Computed values

When the MeOH adsorbate on a clean TiN(100) surface (not dissociated, surface concentration 0.86E14 cm-2) is calculated with RPBE (remark: the program warned about an electronic state), the shortest O_ads–Ti_surf bond distance is 2.45 Å.
We ran r2SCAN+rVV10//rev-vdW-DF2 on the reaction Al(CH3CH(CH2)CH3)3F* → Al(CH3CH(CH2)CH3)2F* + CH3CH(CH2)CH3* on Al-terminated γ-TiAl(110) (remark: the same calculation in rev-vdW-DF2 missed its lab check; the slab's lower magnetic state isn't used) and found that its energy barrier for the surface reaction from the adsorbed initial state is 0.89 eV.